DFT results

Calculations on alpha-Zr (P63/mmc) with r²SCAN yield a rms displacement along one axis at 298 K (Zr) of 0.087 Å.

Calculations on ZnIn₂Se₂S₂ (P1, #1) with r²SCAN+rVV10 and r²SCAN (remark: signs depend on the cell's orientation) yield a piezoelectric stress coefficient (e31) of -0.04 C/m², a piezoelectric stress coefficient (e32) of 0.03 C/m², a piezoelectric stress coefficient (e33) of 0.00 C/m², a piezoelectric stress coefficient (e34) of 0.00 C/m², a piezoelectric stress coefficient (e35) of -0.03 C/m² and a piezoelectric stress coefficient (e36) of 0.29 C/m².

With r²SCAN+U, we obtain for Sr₆Mn₅O₁₅ (R32, #155) a highest phonon frequency of 719 cm-1, a highest longitudinal phonon frequency at gamma of 713 cm-1, a mean phonon frequency of 328 cm-1, a Debye temperature of the mean phonon frequency of 629 K, a widest phonon gap of 25 cm-1 and a zero point energy of 60.9 meV/atom.

Calculations on free holes in Ag₃NSeO₃ (R3c, #161) with r²SCAN + spin-orbit coupling (remark: The undoped crystal's own electrons and holes change the coefficient by 10 μV/K or more up to 10¹⁹ per cm³ at 900 K, and the second set's often at heavier doping and lower temperature too. Those values, of which some even have their sign reversed, hang on the gap, and on giving electrons and holes the same relaxation time. r2SCAN usually makes a gap too narrow. HSE06 gives these bands a gap of 1.84 eV) yield a highest power factor over relaxation time (300 K) of 20 ×10¹⁰ W/(m K² s), a highest power factor over relaxation time (600 K) of 25 ×10¹⁰ W/(m K² s) and a highest power factor over relaxation time (900 K) of 28 ×10¹⁰ W/(m K² s).

Experiment gives Ta2O5 (phase not stated) a refractive index of 2.28 (at 400 nm). With r²SCAN, we obtain for Ta2O5 (C2) a refractive indices for light polarised (along b) of 2.190, a refractive indices for light polarised (at θ = 72° from z and φ = 180° from x) of 2.296 and a refractive indices for light polarised (at θ = 18° from z and φ = 0° from x) of 2.531.

Calculations on BaLaAuSeS₂ (Cmcm, #63) with r²SCAN and r²SCAN+rVV10 yield a static dielectric constant of 16.5.

Calculations on Na₆MnSe₄ (P6₃mc, #186) with r²SCAN+rVV10 and HSE06 yield a static dielectric constant of 8.1.

With r²SCAN, we obtain for silver tetrathioarsenate (I4̄2m, #121) (remark: signs depend on the cell's orientation) a second-harmonic coefficient (d14) of -65.3 pm/V.